Computed values

Formula & Space group & System & Theory & Remark & Calculated band gap [eV] & measured \\
\hline
lutetium fluoride & #194 & - & DFT-HSE06 & doubtful: two programs disagree under PBEsol & 9.7 & - \\
ScInGa$_{2}$O$_{6}$ & #44 & - & r2SCANh & - & 3.9 & - \\
SrNbNO2 & Ima2 & - & DFT-HSE06 & - & 2.7 & SrNbNO2 (phase not stated): band gap = 1.8 eV \\
Zr$_{3}$AlS & #63 & - & DFT-HSE06 & - & 0.0 & - \\
BaMg$_{2}$AsBi & #156 & Cm atomic arrangement with 50% mixed pairs & SCAN & - & 0.8 & - \\
HfTi3O8 & C2/m & - & DFT-HSE06 & - & 3.5 & - \\
Au4GeSb3 & Pm-3m & - & DFT (LDA) & - & 0.0 & - \\
Sr$_{2}$Pt$_{4}$Si$_{3}$ & #119 & - & DFT-r2SCAN & - & 0.0 & - \\
Nb$_{2}$Ti$_{3}$Cu$_{4}$ & #164 & cell parameters taken from Nb$_{2}$Ti$_{3}$Mo$_{4}$ & rSCAN & - & 0.0 & - \\
TiRu$_{2}$Ni & #123 & - & DFT-HSE06 & - & 0.0 & - \\
Fe$_{2}$NiAlC & #123 & - & PBEsol+SOC & - & 0.0 & - \\
Sn$_{3}$Se$_{2}$Te & #10 & - & LAK & - & 0.0 & - \\
HfZr2S5Te & P1 & +1% biaxial strain in the (001) plane & HSE06+D3 & - & 1.5 & - \\
CFN & Imm2 & - & r2SCAN+D4 & - & 6.4 & - \\
PdSn & #191 & cell parameters taken from AgSn & SCAN+rVV10 & - & 0.0 & unstrained PdSn (B31, Pnma): band gap = 0 eV (a metal, no gap) \\
NaLiMnS2 & Cm & - & DFT-r2SCAN & - & 2.4 & - \\
C$_{3}$I$_{3}$As$_{3}$ & #167 & under an applied pressure of 3 GPa & SOGGA & - & 1.0 & - \\
Ti4Ru2CoCu & Amm2 & - & DFT-r2SCAN & - & 0.0 & - \\
Cs$_{4}$K$_{2}$SbP & #187 & - & DFT-HSE06 & - & 0.7 & - \\
TiRhCuSn & F-43m & - & DFT-PBEsol & doubtful: the gap is so narrow that the bands may be crossed or inverted & 0.0 & - \\
SrZnSn & #187 & cell parameters taken from SrAgSn & HSE03 & - & 0.0 & - \\
SnMoS$_{4}$ & - & two-dimensional crystal & DFT-HSE06 & - & 0.2 & - \\
Mg$_{4}$ZnGa & #123 & +3% axial strain along [100] at fixed cross-section & DFT-r2SCAN & - & 0.0 & - \\
Ni$_{3}$O & #182 & - & DFT-PBEsol & - & 0.0 & - \\
Hf$_{3}$Si$_{3}$N$_{8}$ & #5 & - & revPBE0 & - & 3.7 & - \\
Sb$_{2}$Si$_{3}$S$_{9}$ & #176 & biaxially strained by +2% in the (0001) plane, cell otherwise fixed & TASK & - & 2.9 & - \\
C$_{16}$H$_{15}$ & #2 & - & r2SCAN+D3(BJ) & - & 1.2 & - \\
fluorite calcium fluoride & - & biaxially strained by +3% in the (110) plane, cell otherwise fixed & DFT-HSE06 & - & 9.0 & unstrained CaF2 (Fm-3m): band gap = 11.8 eV (indirect) \\
Bi$_{2}$YS$_{4}$Cl & #12 & under an applied pressure of 1.5 GPa & M06-HF & - & 6.9 & - \\
Mg2Hg2ZnTe5 & I-4m2 & - & OFR2 & - & 0.7 & - \\
BaSnCuSe$_{3}$ & #11 & (010) in-plane biaxial strain of +2% & DFT-PBEsol & - & 0.0 & - \\
C$_{18}$H$_{4}$Cl$_{4}$As$_{4}$S$_{4}$ & #2 & under an applied pressure of 2 GPa & HSE06+D3(BJ) & - & 1.5 & - \\